crystal & symmetry & theory & result \\
\hline
Na2Pr4O2Cl9 & No. 11 & r²SCAN & number of electrons in occupied 5d states per Pr atom 1.4; VBM-referenced center of mass of the occupied Pr 5d partial DOS -5.82 eV; number of electrons in occupied 2p states per O atom 4.8; VBM-referenced center of mass of the occupied O 2p partial DOS -5.72 eV; number of electrons in occupied 3p states per Cl atom 5.5; VBM-referenced center of mass of the occupied Cl 3p partial DOS -5.81 eV \\
Sr3RhIn3Sn2 & No. 189 & r²SCAN & imaginary dielectric function ε_2 (interband only) at 3 eV 11; imaginary dielectric function ε_2 (interband only) at 5 eV 5.6 \\
Rb5AuPoO2 & P4/mmm & r2SCAN+rVV10 & hole effective mass in the ab plane 2.3 m0; m_h* along c 8.2 m0 \\
Tl3TaSe3S & No. 160 & HSE & calculated lowest direct bandgap 2.68 eV; calculated E_g^SOC 2.26 eV; calculated min. direct gap (incl. SOC) 2.40 eV \\
FeCoP2 & No. 11 & r²SCAN & Re(ε) at 633 nm 11; optical dielectric constant (imaginary part, 633 nm) 20 \\
NaMn(SCN)3·3H2O & No. 147 & r2SCAN+rVV10 & max. atomic-sphere spin moment m_s 4.04 Bohr magnetons \\
YRh2PtB & No. 123 & r²SCAN & G-modulus 80.3 GPa; elastic modulus 212 GPa; Poisson's ratio 0.32; density ρ 11.2 g cm⁻³; bulk modulus 197 GPa; universal anisotropy factor A_U 0.51 \\
SrCu3Se3 & No. 148 & r²SCAN & 4d-projected local density of states at the Fermi level per eV per strontium atom 0.13; 3d-projected local density of states at the Fermi level per eV per copper atom 0.57; 4p-projected local density of states at the Fermi level per eV per selenium atom 0.66 \\
Ca2IrPdSn4 & No. 38 & r²SCAN & bulk modulus K 72 GPa \\
La2ScIr4Si3 & No. 115 & r²SCAN & number of electrons in occupied 5d states per La atom 2.2; lanthanum 5d band centre (filled states only, Fermi level at zero) -2.94 eV; number of electrons in occupied 4f states per La atom 0.2; lanthanum 4f band centre (filled states only, Fermi level at zero) -2.25 eV; number of electrons in occupied 3d states per Sc atom 1.9; scandium 3d band centre (filled states only, Fermi level at zero) -2.63 eV \\
Li2Cu2O(SO4)2 & No. 84 & r2SCAN+U & atomic volume 12 Å³ per atom \\
Tl3Sr2BiO8 & No. 160 & r²SCAN & Bi–O nearest-neighbor distance 2.14 Å; Tl–O nearest-neighbor distance 2.24 Å; Sr–O nearest-neighbor distance 2.35 Å \\
C13H9NO6 & No. 2 & r2SCAN+rVV10 & electron effective mass along a direction 23° from [01−1] 4.7 m0; electron effective mass along a direction 14° from [011] 14 m0; effective mass of electrons at an angle of 9° to the normal of the (100) plane 50 m0 \\
Y2Pt2In & Cmmm & r²SCAN & imaginary dielectric function ε_2 (interband only) at 0.5 eV 56; imaginary dielectric function ε_2 (interband only) at 0.75 eV 35; imaginary dielectric function ε_2 (interband only) at 1 eV 28; imaginary dielectric function ε_2 (interband only) at 1.25 eV 24; imaginary dielectric function ε_2 (interband only) at 1.5 eV 19; imaginary dielectric function ε_2 (interband only) at 2 eV 14 \\
FeSc7Cl12 & R-3 & r2SCAN shifted to the HSE06 gap & zero-frequency electronic refractive index 2.84; ε_∞ 8.05; 589 nm refractive index 2.85; static electronic birefringence 1.062; Δn at 589 nm 0.037; threshold energy for direct absorption of 1 per micrometer 0.53 eV \\
LiCoC4O4 & No. 215 & r²SCAN & electron density-of-states effective mass 15 m0; N_c at room temperature 1.4e+21 cm^-3; energy separation to the next conduction band 0.00 eV; hole effective mass 14 m0; density-of-states mass m_d* for holes 44 m0; 300 K effective density of valence-band states N_V 7.2e+21 cm^-3 \\
Ti4Co4Ge7 & No. 139 & r²SCAN & average Ti Bader charge 1.31 e; average Co Bader charge -0.31 e; average Ge Bader charge -0.57 e \\
Na2CrSe3 & No. 12 & r²SCAN & calculated energy gap 0.0 eV \\
C18H26CuN4O8S2 & No. 2 & HSE & calculated energy gap 3.0 eV \\
LiZn4P3 & No. 166 & HSE & calculated energy gap 1.1 eV \\
Ca2InGa3Al4 & P-4m2 & r²SCAN & intensity reflection coefficient at 450 nm 64 %; intensity reflection coefficient at 550 nm 58 %; intensity reflection coefficient at 633 nm 59 %; intensity reflection coefficient at 650 nm 59 % \\
Sr2Mg3AgSn4 & No. 115 & r²SCAN & imaginary dielectric function ε_2 (interband only) at 0.5 eV 38; imaginary dielectric function ε_2 (interband only) at 0.75 eV 17; imaginary dielectric function ε_2 (interband only) at 1 eV 12; imaginary dielectric function ε_2 (interband only) at 1.25 eV 7.5; imaginary dielectric function ε_2 (interband only) at 1.5 eV 11; imaginary dielectric function ε_2 (interband only) at 2 eV 16 \\
Sb2O5 (diantimony pentoxide) & No. 15 & r²SCAN & average Sb Bader charge 3.12 e; average O Bader charge -1.25 e \\
Rb3Ac2PaS6 & No. 12 & r2SCAN+rVV10 & magnitude of the Pa spin magnetic moment with spin-orbit coupling 1.05 Bohr magnetons \\